{"formula": "InPS4", "sg": "I-4", "case": "neutral In-on-P antisite, 30-atom cell", "xc": "LDA", "mean outward NN displacement Δr around the defect [Å]": 0.383, "largest displacement of a host atom [Å]": 0.427}
{"formula": "tetragonal HfZr3O8", "sg": "I-42m", "case": "Vac_Zr^{×} defect (site 2 of 2), 24-site supercell", "xc": "PBEsol", "mean outward NN displacement Δr around the defect [Å]": 0.220, "largest displacement of a host atom [Å]": 0.293}
{"formula": "GaAlN2", "sg": "Cm", "case": "neutral N vacancy (site 5 of 6), 36-atom cell", "xc": "PBE", "mean outward NN displacement Δr around the defect [Å]": -0.043, "largest displacement of a host atom [Å]": 0.141}
{"formula": "orthorhombic Li4MoCrO8", "sg": "Amm2", "case": "Vac_Li^{×} defect (site 2 of 3), 28-site supercell", "xc": "PBEsol", "mean outward NN displacement Δr around the defect [Å]": 0.065, "largest displacement of a host atom [Å]": 0.097}
{"formula": "rhombohedral CoNiCu4", "sg": "R-3m", "case": "Vac_Ni^{×} defect, 24-site supercell", "xc": "PBE", "mean outward NN displacement Δr around the defect [Å]": -0.123, "largest displacement of a host atom [Å]": 0.147}
{"formula": "orthorhombic WO2", "sg": "Cmcm", "case": "Vac_W^{×} defect, 24-site supercell", "xc": "PBEsol", "mean outward NN displacement Δr around the defect [Å]": 0.250, "largest displacement of a host atom [Å]": 0.325}
{"formula": "orthorhombic Ge7Si", "sg": "Amm2", "case": "Vac_Si^{×} defect, 32-site supercell", "xc": "PBE", "mean outward NN displacement Δr around the defect [Å]": -0.241, "largest displacement of a host atom [Å]": 0.310}
{"formula": "2H-BaCoO3", "sg": "P63/mmc", "case": "neutral Ba vacancy, 30-atom cell", "xc": "r2SCAN", "mean outward NN displacement Δr around the defect [Å]": 0.056, "largest displacement of a host atom [Å]": 0.085}